low-density a-InGaZnO4 model with ρ = 4.75 g·cm⁻³, O atom (bonded to 1 In and 2 Zn at 1.90 to 2.08 Å), defect-free quenched configuration #3
functional: DFT (r2SCAN)
remark: such values missed their lab check; a learned potential made the glass
¹⁷O quadrupolar coupling constant C_Q: 3.98 MHz
η (EFG): 0.08